DFT results

- Al(dmap)I adsorbed on Al/Ni-terminated NiAl(110), dmap: 1-dimethylamino-2-propoxide: rev-vdW-DF2 minimum bond length from adsorbed-species aluminum to surface nickel 2.31 Å, d<sub>min</sub>(Al_ads-Al_surf) 2.86 Å, minimum bond length from adsorbed-species oxygen to surface aluminum 1.95 Å, longest carbon-carbon bond length in the adsorbate 1.53 Å, Al–O bond length in the adsorbate 1.84 Å, C–O bond length in the adsorbate 1.44 Å